With r2SCAN meta-GGA, we obtain for cleavage fracture on a (111) plane decorated with Re_Al substitutional defects in cubic Al in Fm-3m (3.63 Re per nm² or 1 per 4 primitive cells of the plane, neutral cell, cut between atomic planes 2.30 Å apart) (remark: this method missed its lab check) a change in the relaxed work of separation per Re atom (its segregation energy from the crystal to the new surface, negative if it embrittles) of 0.63 eV and a relative change in the relaxed work of separation (from the pure crystal's) of 19.5 %.